Computed values

Within DFT-r2SCAN, a substitutional Zn impurity at the Hf site in HZO (HfZrO4) in Pc (net spin 1 μB at charge -1 and 0 μB at charge -2) (remark: one charge is never the lowest (negative U); from an extrapolated curve; such values missed their lab check) is found to have a lattice relaxation energy in charge state -1, starting from the relaxed structure of charge state -2 of 0.70 eV and a Huang–Rhys factor in charge state -1, starting from the geometry of charge state -2 of 19.